compound, space group, theory, remark, result
In4 P4 Se1 Zn1, #160, r²SCAN50, "doubtful: the k-mesh, or the interpolation on it, may be too coarse", calculated lowest direct bandgap 3.627 eV
intermetallic NbFeIr2, #123, HSE06, doubtful, cell volume per atom 15 Å³/atom